FeGa2Te4 (P-42m), -2.4% uniaxial strain along [001]
functional: PBEsol+DMFT
remark: not the ground state
computed energy gap: 0.00 eV

intermetallic HfZrTi₄ (Immm)
functional: DFT-HSE06
computed energy gap: 0.00 eV

intermetallic CaMg₂Ni₂ (I4/mmm)
functional: vdW-DF2
computed energy gap: 0.00 eV

calcium cadmium tungsten oxide Ca₂CdWO₆ (R3)
functional: B3LYP
computed energy gap: 4.94 eV

Ag₂CaSiSe₄ (I222)
functional: DFT-HSE06
computed energy gap: 1.01 eV

Pb₄S₂SeTe (I4̄m2), at p = 0.5 GPa
functional: HISS
computed energy gap: 0.55 eV

silver tin antimonide Ag₄SnSb (P4/mmm), +0.5% biaxial strain parallel to (110)
functional: DFT-r2SCAN
computed energy gap: 0.00 eV

tin cadmium sulfide SnCdS₂ (P3m1), cell parameters taken from SnHgS₂
functional: DFT-r2SCAN
computed energy gap: 0.00 eV

Sc3PdAg2 (P4/mmm)
functional: DFT-HSE06
computed energy gap: 0.00 eV

BaGaBi (P3m1)
functional: DFT-HSE06
computed energy gap: 0.43 eV

cadmium silicon diphosphide chalcopyrite, ε_[100] = +1%, uniaxial
functional: DFT-r2SCAN
computed energy gap: 1.57 eV
expt.: unstrained CdSiP2 (chalcopyrite, I-42d): band gap 2.2 eV (298 K)

CrGaNb2O8 (C2/m)
functional: DFT-HSE06
computed energy gap: 4.54 eV